| crystal | case | method | remark | segregation energy from a substitutional site in bulk Cu (negative if bound) (most stable site) [eV] |
|---|---|---|---|---|
| Ru at the Σ19 (331)[1-10] symmetric tilt grain boundary in fcc Cu | one solute atom per 1.11 nm² | r²SCAN | this method missed its lab check | -0.12 |